When BaH4I2O10·2H2O (C2/c) is calculated with r²SCAN, the calculated electronic band gap is 2.9 eV.
When triclinic Li4PTe (P-1) is calculated with HSE06, the calculated electronic band gap is 2.3 eV.
Experimentally, C (phase not stated) has a band gap of 5.4 eV. When rhombohedral C60 polymer (C) (R-3m) is calculated with HSE06, the calculated electronic band gap is 1.3 eV.
We ran HSE06 on Ba3WO6 (Fm-3m) and found that its calculated electronic band gap is 4.1 eV.
We ran r²SCAN on triclinic calcium pyrosulfate (P-1) and found that its calculated electronic band gap is 6.5 eV.
When rhombohedral O12PoTl6 (R-3) is calculated with HSE06, the calculated electronic band gap is 0.3 eV.
When trigonal AuPt2Te3 (P-3m1) is calculated with HSE06, the calculated electronic band gap is 0.0 eV.
We ran HSE06 on GaMo4Te8 (F-43m) and found that its calculated electronic band gap is 0.8 eV.
When cubic F6Fr2RbSc (Fm-3m) is calculated with r²SCAN, the calculated electronic band gap is 7.2 eV.
We ran HSE06 on tetragonal HgO2Pu2 (I4/mmm) and found that its calculated electronic band gap is 0.0 eV.
When Ba2BiUS6 (C2/m) is calculated with r²SCAN+rVV10, the calculated electronic band gap is 1.2 eV.
We ran r²SCAN+rVV10 on monoclinic ordered InBr0.6Cl0.4 (C2/m) and found that its calculated electronic band gap is 1.2 eV.